Computed values

[PBEsol ΔSCF on r2SCAN geometries] gallium mononitride, Nᵢ–Ge_Ga center, charge 0, atom: Ge with 4 N at 1.76 to 1.90 Å, part of the defect (remark: such values missed their lab check): Ge 2p XPS chemical shift vs. Ge on the Ga site (q = +1) = -0.99 eV
[HSE06 on r2SCAN geometries] amorphous mixed oxide of indium, gallium and zinc in the atomic proportions 1:3:2, O atom (bonded to 3 Ga at 1.84 to 1.89 Å), pristine structure from quench run 5 (remark: such values missed their lab check; a learned potential made the glass): electric quadrupole coupling constant C_Q of the O-17 nucleus = 5.56 MHz
[r2SCAN + harmonic transition-state theory] O vacancy near the amorphous Al₂O₃/amorphous InGaZn₄O₇ interface, 1.0 Å into the amorphous InGaZn4O7 from interface 1, total charge +1, reaction: H in the O vacancy → the vacancy + H on a nearby anion (remark: one path at one site in one model; only H's modes are counted; no tunnelling; not checked against measurements): H/D KIE for the forward step at 125 °C = 1.8, H/D KIE for the forward step at 400 °C = 1.6, kinetic isotope effect on the reverse rate constant, kH/kD, at 125 °C = 4.8, kinetic isotope effect on the reverse rate constant, kH/kD, at 400 °C = 2.6
[HSE06] polar orthorhombic (Pca21) ZrO2 with Dy on 12.5% of the cation sites and compensating vacancies on 3.12% of the O sites, stress-free, one quasi-random Zr28Dy4O62 cell, single domain, axis 1 the long one and 3 along the polarization as counted from fluorite (remark: not checked against measurements; a more distorted form of the stress-free polar phase is lower): C44 = 72 GPa, C55 = 63 GPa, C66 = 96 GPa
[PBE0-D3(BJ)//ωB97X-D3(BJ)] gas-phase electron-impact dissociative ionization GeH₂(AsH₃) + e⁻ → AsH₃⁺ + GeH₂ + 2e⁻ (remark: not checked against measurements): thermodynamic energy threshold E_thr at 0 K = 10.50 eV
[optB88-vdW//rev-vdW-DF2] the reaction CH2NH2* → CHNH2* + H* on Ir(111) (remark: the same calculation in rev-vdW-DF2 missed its lab check): energy barrier for the surface reaction from the adsorbed initial state = 0.63 eV
[CCSD(T)//ωB97X-D3(BJ)] the gas-phase dissociation V(O)H2 → V(O)H + H (remark: not checked against measurements; some of this molecule's thresholds have a large triples correction): bond dissociation energy D_0 = 2.56 eV
[binary-encounter-Bethe (BEB) theory on Hartree-Fock orbitals with an ωB97M-V threshold] gaseous FeS, name: iron monosulfide (remark: not checked against measurements; Hartree-Fock's electronic state may differ from DFT's): Maxwellian EII rate coefficient at kT_e = 2 eV = 4.6e-16 m³/s, Maxwellian EII rate coefficient at kT_e = 3 eV = 2.9e-15 m³/s, Maxwellian EII rate coefficient at kT_e = 5 eV = 1.5e-14 m³/s, Maxwellian EII rate coefficient at kT_e = 10 eV = 6e-14 m³/s
[ωB97M-V//PBE0-D3(BJ)] gas-phase reaction Ta(NtBu)(OiPr)3 → Ta(NtBu)H(OiPr)2 + Me2CO (remark: not checked against measurements; the saddle lies below the separated products): single-step barrier height in enthalpy at 298 K = 189.6 kJ mol⁻¹, activation Gibbs energy ΔG‡ at 298 K and 1 bar for a single step = 187 kJ mol⁻¹, activation Gibbs energy ΔG‡ at 500 K and 1 bar for a single step = 185 kJ mol⁻¹, activation Gibbs energy ΔG‡ at 700 K and 1 bar for a single step = 183 kJ mol⁻¹
[B2GP-PLYP-D3(BJ)//ωB97X-D3(BJ)] gas-phase ion-pair formation e⁻ + ScCl3(NCMe) → ScCl3⁻ + MeCN⁺ + e⁻, NCMe: acetonitrile (remark: not checked against measurements): thermodynamic energy threshold E_thr at 0 K = 11.74 eV
[ωB97M-V/SMD//B3LYP-D4 with no outer waters] [SnF₂(OH)₄]2- in aqueous media, geometry: octahedral, multiplicity: 1: energy of the highest occupied molecular orbital = -10.093 eV, ε_LUMO (orbital may be diffuse) = 0.584 eV, continuum solvation free energy ΔG_solv = -903.3 kJ mol⁻¹, μ (center-of-mass origin) = 4.24 D
[r2SCAN] water interstitial (H2O or 2 OH) in a-InGaZnO₄ (low density, 5.24 g cm⁻³) (remark: a learned potential made the glass; not checked against measurements, and a related check on crystals missed): standard deviation over sites beside voids of the energy as two hydroxyls less that as the whole molecule = 0.15 eV
[PBE0-D3(BJ)//ωB97X-D3(BJ)] gas-phase reaction CH3CH2OH + cyclo[OSiH2OSiH2OSiH2OSiH2] → CH3CH2OSiH2OSiH2OSiH2OSiH2OH, second reactant: a molecular model of a siloxane ring of four Si; surface modeled: silica (remark: not checked against measurements): Δ‡H at 298 K (singlet PES, referenced to separated reactants) = 81.1 kJ mol⁻¹
[HSE06-D3(BJ)//r2SCAN+rVV10] fluorinated (-111) facet of m-HfO₂ carrying 18.3 F per square nanometre, reaction Hf* + 4 F* + SiI4(g) → Hf vacancy + HfF3I(g) + SiFI3(g) at a top Hf atom (originally bonded to already come out onto the surface, 6.3 Å from its site, and has 6 F), rebuilt surface structure, A_cell = 1.31 nm² (remark: r2SCAN+rVV10 missed its lab check on which materials etch; the surface has many rebuilt forms, and lower ones may exist; the surface is metastable, as it has a lower form): overall reaction energy, normalized per atom removed = 2.49 eV
[r2SCAN on r2SCAN+rVV10 geometries] a-SiO₂ with OH coverage of 4.1 nm⁻², O atom (bonded to C and Al, and to Si of the surface) of intact adsorbed AlMe2(OiPr), adsorbate coverage of 0.69 per nm² (remark: one small patch, and a learned potential made the glass; the surface is metastable, as it has a lower form; at best metastable, as a reacted form is lower): net Bader charge of the oxygen atom in the ground state = -1.44 e, QTAIM charge of O in the presence of the core hole, including the hole's charge = -0.84 e, core-hole-induced increase in the adsorbate's Bader electron count (overestimates CT) = 0.14
[LAK on r2SCAN geometries] amorphous mixed oxide of indium, gallium and zinc in the atomic proportions 1:1:4, H atom (neighbours Zn at 1.77 Å (which has 4 O), In at 1.94 Å (4 O), Zn at 1.95 Å (3 O); nearest O at 2.54 and 2.61 Å) at an O vacancy holding two H (charge +1; as two H on metals; the missing O was bonded to 2 In and 2 Zn; nearest metals Zn at 2.0 Å, In at 2.0 Å, Zn at 2.2 Å, In at 2.9 Å and Ga at 3.0 Å) (remark: a learned potential made the glass; the structure isn't a minimum in HSE06; this form is never the stable one in HSE06): local s spin magnetization inside the PAW sphere = 0.017 electrons